Simulation summary

| formula | space group | system | method | remark | result |
|---|---|---|---|---|---|
| ScTiHf2Pd12 | I4/mmm | -1% uniaxial strain along [100] | DFT-PBEsol | - | DOS within ~0.4 eV of E_F 0.181 states/eV per atom; strain energy per atom 1.268 meV per atom; uniaxial tensile stress (negative in compression) -2.749 GPa |
| hexagonal PbAs | No. 194 | - | vdW-DF-cx | doubtful: it includes the strain energy of another functional's geometry | formation energy per atom 0.1 eV/atom |
| tetragonal K₂SnBr₆ (potassium hexabromostannate) | No. 87 | on the lattice of K2GeBr6 | LAK | - | calculated lowest direct bandgap 2.229 eV |
| monoclinic In₂HfSiO₇ | No. 8 | +0.8% uniaxial strain along [001] | DFT-r2SCAN | - | atomic volume 14 Å³/atom |